Calculated properties

Compound & Symmetry & Case & Functional & Result \\
\hline
Mg2Zn2S2SeTe & Pmm2 & 1 + 1 superlattice & LDA & calculated bandgap 0.9 eV \\
V$_2$Pd & P4/nmm & - & revTPSS & reflectance R at λ = 589 nm 64.05 %; n(589 nm) 3.531; imaginary part of the refractive index at 589 nm 4.331; n(193 nm) 0.955; imaginary part of the refractive index at 193 nm 2.352 \\